Calculated properties

When RuTiAl (I4mm) (applied [110]–[001] shear of +4.5%) is calculated with DFT-r2SCAN, the net spin moment is 0.3 μB per atom.